First-principles data

NH2-terminated α-cristobalite SiO2(101) surface (4.9 groups per nm²), reaction N-H* + Sn(NMe2)4 → N-Sn(NMe2)3* + HNMe2 (first ligand exchange), 1.63 nm² cell by RPBE//r2SCAN+rVV10 (remark: r2SCAN+rVV10 missed its lab check on barriers; the surface is metastable, as it has a lower form) => ΔE‡ (from the adsorbed state) 1.19 eV, transition-state energy relative to the separated reactants 1.59 eV, reverse reaction barrier relative to the adsorbed product state 0.27 eV, overall energy barrier including desorption (largest rise from any state to a later one) 1.59 eV
Si(100)-(2×1) slab fully H-capped at the dimers, one H per dimer atom, etch step (*Ge)2(*SiH)SiF + HF(g) + H2O(g) → (*Ge)(*SiH)SiF2 + *GeH + H2O(g) (HF breaking the Si-Ge back bond, with H2O as the proton's relay; Ge in place of two of the site's Si neighbours), 1.18 nm² cell by r2SCAN+rVV10 (remark: this method missed its lab check on barriers; a higher saddle may lie on the way; the saddle covers only a later part of the step) => barrier height measured from the adsorbed state 1.02 eV, transition-state energy relative to the separated reactants 0.12 eV